Calculated properties

One impact of a neutral 50 eV Ar atom on α-quartz SiO2(0001) with 9.7 geminal silanols per nm² (incident along the normal, aimed at a point 0.1 Å from the highest Si atom, on a line that passes 1.36 Å from O at the top and 1.42 Å from O 0.2 Å below the top, slab at 0 K) was studied in r2SCAN molecular dynamics (remark: one trajectory, not a mean), where its Ar projectile depth at deepest penetration (from the topmost host atom, positive downward) equals -0.07 Å, its shortest distance reached between the projectile and any hydrogen atom equals 2.15 Å, its shortest distance reached between the projectile and any oxygen atom equals 1.73 Å and its shortest distance reached between the projectile and any silicon atom equals 1.41 Å.